With r²SCAN, we obtain for In2AlCrS6 [C2/c] an avg. Bader charge (In) of 1.37 e, an avg. Bader charge (Al) of 2.37 e, an avg. Bader charge (Cr) of 1.44 e and an avg. Bader charge (S) of -1.09 e. Calculations on YPtCuSi2 [I-4m2] with r²SCAN yield an avg. Bader charge (Y) of 1.75 e, an avg. Bader charge (Pt) of -1.69 e, an avg. Bader charge (Cu) of -0.11 e and an avg. Bader charge (Si) of 0.03 e.